Calculated properties

Calculations on FeAl (P4/mmm) with r2SCAN yield a per cent change in a-axis length for a unit-cell volume change of 1 per cent of 0.45 and a linear strain along c (%) per 1% increase in volume of 0.10.